We ran r2SCAN ΔSCF on r2SCAN+rVV10 geometries on a surface Hf atom (bonded to 5 O, and to I of the adsorbate; 0.8 Å below the adsorbate-free surface's top heavy atom) beside reacted TiI4 (split into I3Ti (on Hf and O) and I (on Hf)) on clean m-HfO2(-111) (at a coverage of 0.76/nm²) (remark: its lab check passed, but had no case like this; its calibration, in a metal, may not carry over; other products may be lower; less sure for a transition metal in a compound) and found that its Hf 4f7/2 BE (vs. E_vac of the adsorbate-free surface, one-point calibration to experiment) is 21.41 eV.